First-principles data

Task: estimate the DFT (PBEsol) result for a two-dimensional structure of ScTeCl.
Answer: ionization energy 6.98 eV